DFT results

According to r2SCAN+rVV10, Sb3O4Cl (space group P2/c, monoclinic) has a net moment of 0.00 μB per atom.